PBEsol at r2SCAN's lattice predicts that a C–vacancy defect pair (CN–VN) in wurtzite aluminum nitride [P6_3mc, hexagonal] (charge +1, Cs symmetry) has an interatomic distance d_C–Al from the defect C, averaged over 3 adjacent Al atoms of 1.892 angstrom.
RPBE at r2SCAN's lattice predicts that a C–F defect pair (CO–FO) in corundum (alumina) (charge -3, C1 symmetry) has a mean bond length d_C–Al from the defect C to its 3 nearest Al atoms (80-atom host supercell, 1×1×1 k-mesh) of 1.904 angstrom and a smallest bond length r(F–Al) at the defect centre (80-site cell, one-point Brillouin-zone sampling) of 1.810 angstrom.